| compound | space group | method | overall share of the valence edge's spins on one axis in r2SCAN [%] | spin splitting at the conduction edge in r2SCAN [meV] | linear coefficient of the conduction edge's spin splitting in r2SCAN [eV Å] | share of Rashba's pattern in the conduction edge's spins in r2SCAN [%] | share of the conduction edge's spins on one axis in r2SCAN [%] | overall share of the conduction edge's spins on one axis in r2SCAN [%] |
|---|---|---|---|---|---|---|---|---|
| CdZnSi2P4 | I-4 | r2SCAN with spin-orbit coupling | 50 | 0.000 | 0.05 | 0.00 | 50 | 50 |